First-principles data

optB88-vdW//rev-vdW-DF2 run on Al(CH₃)₃_ads + MoOCl₃_ads → Al(CH₃)₃Cl_ads + MoOCl₂_ads over Mo(110) (remark: the same calculation in rev-vdW-DF2 missed its lab check; only an estimate, as no saddle converged) finished: activation energy relative to the separately adsorbed reactants = 1.00 eV